Computed values

Formula, Case, Method, Minimum V–Cl distance between central atom and ligand [angstrom], Center-to-ligand d_max(V–Cl) [angstrom], R_V–N [angstrom], Smallest angle subtended at vanadium by two bonded chlorine atoms [degrees], Widest Cl–V–Cl angle [degrees], θ_min(Cl–V–N) [degrees]
gaseous VCl3(NHtBu)⁻, "triplet, anion of: (tert-butylamido)trichlorovanadium", ωB97X-D3(BJ), 2.278, 2.289, 1.857, 108, 113, 99